Li5Ga4Al11O10N10 [Pmc21]; a calculation of effective masses (r2SCAN on HSE06's structure, without spin-orbit coupling); holes' least distance to the next band, among the states near their edge 0.03 eV; hole mass in the lightest direction 0.44 mₑ; holes' distance to the next band at their edge 0.09 eV